Computed values

With LDA, we obtain for Mo6SnPt [Pm-3] a mixing energy relative to Mo3Sn and Mo3Pt in the Pm-3n structure of -6.244 meV atom⁻¹.